Calculated properties

* Al(IO3)2F in P4bm, tetragonal: r2SCAN net spin moment 0.00 Bohr magnetons per atom
* LaFePO in P4/nmm, tetragonal: PBEsol, Reuss's bound at 300 K Reuss-averaged bulk modulus at 300 K (PBEsol) 107 GPa
* SrAg4Cd in P-6m2, hexagonal: r2SCAN net spin moment 0.00 Bohr magnetons per atom
* BiAsO4 in Cmcm, orthorhombic: vdW-DF-cx E_form -1.38 eV atom⁻¹; vs experimental value: BiAsO4 (phase not stated): formation enthalpy -795.21 kJ/mol (298.15 K)
* LuRu2P2 in I4/mmm, tetragonal: r2SCAN cell volume per atom 15.1 A^3/atom
* Rb4K6Tl5Cl15 in C2/m: r²SCAN+rVV10 cell volume per atom 27.4 A^3/atom
* Cd4P2Se in P42/nmc, gap: HSE06, wavelength: 589, thickness: 500: r²SCAN with independent particles and HSE06's gap, at 589 nm n(589 nm) 3.67, birefringence Δn at 589 nm 0.240
* Tl4CaBr6 in C2/m, monoclinic: r²SCAN+rVV10 cell volume per atom 36.6 A^3/atom
* Ag2ZnCl6 in C222, orthorhombic: r²SCAN+rVV10 spectral width of the transparent region above the lowest plasmon frequency 2.02 eV, hyperbolic window width ΔE 1.53 eV, C* 17, L* value 66, CIELAB red–green component -2, CIELAB yellow-blue coordinate b* 17
* CdHSI in Pmn2_1, orthorhombic: vdW-DF3-opt2 density ρ 4.82 g/cm^3, decomposition energy ΔEd (compound minus competing phases) 11 meV/atom
* PbHg(SCN)4 in I222: r2SCAN (remark: without LO-TO splitting) top zone-centre optical mode 2140 cm^-1
* BaMgHF3 in Cmc2_1, orthorhombic: DD-r²SCANH with spin-orbit coupling theoretical Eg 8.85 eV
* CsPdH4 in Cmcm, wavelength: 633, thickness: 10: r²SCAN+rVV10, from the optical spectrum intraband plasma energy ħω_p 2.58 eV
* CuVO3 in Fmmm, orthorhombic: HSE06 theoretical minimum direct band gap 2.36 eV
* MgPtSn in R-3m, rhombohedral: r2SCAN E_form -0.67 eV atom⁻¹
* ZnSb2 in P4_32_12, tetragonal: HSE06 theoretical minimum direct band gap 0.76 eV